DFT results

When the reaction [C4H9S]* + Ru(cymene)(chd) → [C4H9S]Ru(cymene)* + chd (Ru(cymene)(chd) = (1,3-cyclohexadiene)(p-cymene)ruthenium) at a full inhibitor layer of butanethiol (bound by BuSH → C4H9S* + ½ H2; 5.6 per nm²) on bare TiN(100) (1.78 nm² cell, gas at 10 Pa) is calculated with transition-state theory on optB88-vdW//r2SCAN+rVV10 (remark: not checked against measurements; from a constrained structure, not a true saddle; its electronic state is in doubt; the final products' energy is unknown; the reference layer relaxed to a lower form; with estimated vibrations), the log10 of the net turnover frequency in s⁻¹ at 150 °C, neglecting competing reactions is -73.7, the log10 of the net turnover frequency in s⁻¹ at 250 °C, neglecting competing reactions is -60.1 and the log10 of the net turnover frequency in s⁻¹ at 350 °C, neglecting competing reactions is -50.8.
We ran transition-state theory on HSE06-D3(BJ)//r2SCAN+rVV10 on the reaction InCp → In* + C5H5* (InCp = (cyclopentadienyl)indium) on amorphous HfO2 with 6.7 OH per nm² (1.19 nm² cell, gas at 10 Pa) (remark: r2SCAN+rVV10 missed its lab check on sticking probabilities; one patch of a glass that a learned potential made; with estimated vibrations) and found that its log10 of the rate constant from the adsorbed state in s⁻¹ at 250 °C is 6.8.
We ran r2SCAN+rVV10 on the reaction C4H9S* → C4H8 + S* + H* at a full inhibitor layer of butanethiol (bound by BuSH → C4H9S* + ½ H2; 5.0 per nm²) on (110)-oriented Mo with a (2×1) superstructure of O in threefold hollows (one O per two surface Mo atoms) (surface cell area 1.82 nm²) (remark: this method missed its lab check on layers' densities and losses) and found that its kinetic barrier is 1.45 eV, its reaction energy to the adsorbed products is 0.28 eV, its energy change of reaction, with the gaseous product released from the surface is 1.04 eV and its energy of desorption of the volatile product is 0.76 eV.
When the reaction Ta(NtBu)(NMe2)3 → C10H26N4Ta* + H* (by C-H scission; Ta(NtBu)(NMe2)3 = (tert-butylimido)tris(dimethylamido)tantalum) at a full inhibitor layer of butanethiol (bound by BuSH → C4H9S* + ½ H2; 6.1 per nm²), less one molecule per cell, on clean Cu(111) surface (surface cell area 1.48 nm²) is calculated with r2SCAN+rVV10 (remark: not checked against measurements; a surface atom is drawn up, over an unknown barrier; an unconfirmed saddle; its electronic state is in doubt), the apparent barrier (transition state vs. separated reactants) is 2.41 eV, the energy barrier with respect to the adsorbed state is 3.07 eV and the increase in TS energy caused by the inhibitor, relative to the uninhibited surface, each at its best site is 3.42 eV.
When the reaction Hf(OtBu)4 → Hf(OtBu)3* + OtBu* (Hf(OtBu)4 = tetrakis(tert-butoxo)hafnium) on Ru(0001)-(2×2)-O (0.25 ML, hcp sites) (surface cell area 1.76 nm²) is calculated with RPBE//r2SCAN+rVV10 (remark: r2SCAN+rVV10 missed its lab check on barriers; includes a rearrangement of the surface; the saddle covers only part of the step; the saddle may be that of another motion), the energy barrier with respect to the adsorbed state is 0.06 eV.
We ran transition-state theory on optB88-vdW//r2SCAN+rVV10 on the reaction O-H* + Mo(PhEt)2 → O-Mo(PhEt)(PhEt·H)* (Mo(PhEt)2 = bis(ethylbenzene)molybdenum) on alpha-cristobalite SiO2(101) with 4.9 surface hydroxyls per nm² present as single silanols (in-plane cell area 1.63 nm², pressure of the gas 10 Pa) (remark: r2SCAN+rVV10 missed its lab check on sticking probabilities; a lower path may exist; the product can fall back, so it assumes a further step that takes 1 s) and found that its log10 of the net turnover frequency in s⁻¹ at 150 °C, neglecting competing reactions is -5.6, its log10 of the net turnover frequency in s⁻¹ at 250 °C, neglecting competing reactions is -7.5, its log10 of the net turnover frequency in s⁻¹ at 350 °C, neglecting competing reactions is -8.8 and its log10 of the net turnover frequency in s⁻¹ at 450 °C, neglecting competing reactions is -9.7.
We ran r2SCAN+rVV10 on the reaction MoOF4 → MoOF3* + F* at a full inhibitor layer of butanethiol (bound by BuSH → C4H9S* + ½ H2; 6.1 per nm²) on clean W(110) surface (surface cell area 1.48 nm²) and found that its partial charge of the reacting W atom at the transition state from Bader analysis is 0.63 e, its partial charge of the reacting Mo atom at the transition state from Bader analysis is 1.75 e and its partial charge of the reacting F atom at the transition state from Bader analysis is -0.73 e.